DFT results

* CdSb2O6 (space group P-31m): PBE0@PBE calculated smallest valence-to-conduction band gap at the same k-point 4.340 eV
* Ag₂CuInS₄ (space group Ama2): PBEsol+DMFT largest local d moment surviving at long times in the paramagnet 0.026 μ_B, max. instantaneous d moment 0.402 μ_B, quasiparticle mass renormalization 1.004
* CaGa2Te4 (space group Cccm): DFT (PBEsol) (remark: doubtful: the gap is so narrow that the bands may be crossed or inverted) calculated energy band gap 0.14 eV
* HgSnSeTe (space group P6₃mc): LC-ωPBE calculated smallest valence-to-conduction band gap at the same k-point 4.143 eV
* Hg₅CdS₃Se₃ (space group P3m1): N12 mean atomic volume 27.5 Å³ per atom
* HfTiFe3Sb2 (space group R3m): HSE06 hybrid DFT mean atomic volume 15.1 Å³ per atom
* HfTiPd2Ge4 (space group P4mm): HISS density of electronic states g(E) within roughly 0.2 eV on either side of the Fermi level 0.442 states/eV per atom, shear modulus (VRH average) 67.00 GPa, polycrystalline Young's modulus (Hill) 172.6 GPa, elastic constant C11 208.0 GPa, elastic constant C12 109.1 GPa, elastic constant C13 94.50 GPa
* Cs₂KIrO₆ (space group Fm-3m): DFT-LDA shear modulus (VRH average) 27.29 GPa, polycrystalline Young's modulus (Hill) 70.62 GPa, elastic constant C11 121.4 GPa, elastic constant C12 25.02 GPa, elastic constant C44 18.29 GPa
* Pd₈TeSe (space group C2): DFT (PBEsol) density of electronic states g(E) within roughly 0.2 eV on either side of the Fermi level 0.691 states/eV per atom
* Sn3S4SeTe (space group P3m1): rev-vdW-DF2 mean atomic volume 24.9 Å³ per atom
* Nb₂Sn₃Ge (space group Fdd2), uniaxial [001] strain of -1.2%: DFT (PBEsol) mean atomic volume 20.8 Å³ per atom
* Lu3ScGe4 (space group Cm), +1% biaxial strain in the (010) plane: r2SCAN meta-GGA density of electronic states g(E) within roughly 0.2 eV on either side of the Fermi level 0.411 states/eV per atom, total energy per atom referenced to zero strain 2.501 meV/atom, mean in-plane stress σ∥ (positive = tensile) 1.942 GPa
* MgTiPt₆ (space group P4/mmm): DFT-LDA density of electronic states g(E) within roughly 0.2 eV on either side of the Fermi level 0.651 states/eV per atom
* C₂H₆Zn (space group P2₁/c), 3 GPa: r2SCAN+D3(BJ) effective mass of electrons 0.90 m0
* ZrCo₃Ge₂Si₂ (space group Pm): HSE03+SOC calculated energy band gap 0.00 eV
* Ca₂Ni₃ (space group P-3m1), at the lattice parameters of Sr₂Ni₃: HSE06 hybrid DFT calculated energy band gap 0.00 eV